Task: estimate the HSE06+D3(BJ) result for an ultrathin sheet of BiSbOS2 (remark: doubtful: it includes the strain energy of another functional's geometry).
Answer: mixing energy relative to isostructural Sb2OS2 and Bi2OS2 sheets 4.687 meV atom⁻¹